Calculated properties

Within transition-state theory on HSE06-D3(BJ)//r²SCAN+rVV10 with a CCSD(T) cluster correction, the reaction O-InMe2* + H2O2 → O-InMe(OMe)* + H2O (oxidant's insertion; following O-H* + InMe3 → O-InMe2* + CH4; the grafted In is bonded to one O and one OH of the surface) on α-cristobalite SiO2(101) with 4.9 single silanols per nm² (1.63 nm² cell) (remark: not checked against measurements; a higher saddle may lie on the way; other bonds change too) is found to have a log10 of the pseudo-first-order rate constant (s⁻¹) for reaction of a free site with the gas at 1 Torr and 100 °C of -6.0, a log10 of the pseudo-first-order rate constant (s⁻¹) for reaction of a free site with the gas at 1 Torr and 200 °C of -4.4, a log10 of the pseudo-first-order rate constant (s⁻¹) for reaction of a free site with the gas at 1 Torr and 300 °C of -3.4, a log10 of the pseudo-first-order rate constant (s⁻¹) for reaction of a free site with the gas at 1 Torr and 400 °C of -2.6, a log_10 k(100 °C) for barrier crossing by the adsorbed reactant (k in s⁻¹) of -4.4 and a log_10 k(200 °C) for barrier crossing by the adsorbed reactant (k in s⁻¹) of -0.6.